Simulation summary

## Zn₂MgSe₃ (#9), Zn-on-Se antisite defect, 4a position (0.37, 0.24, 0.63), optimal growth conditions for forming this defect
r2SCAN with HSE06 band edges results
remark: further charges may be stable
formation energy with Fermi level at valence band top (charge +2): -0.16 eV
formation energy with Fermi level at valence band top (charge +1): 1.31 eV
formation energy with Fermi level at valence band top (charge 0): 2.93 eV
formation energy with Fermi level at valence band top (charge -1): 5.35 eV
formation energy with Fermi level at valence band top (charge -2): 8.30 eV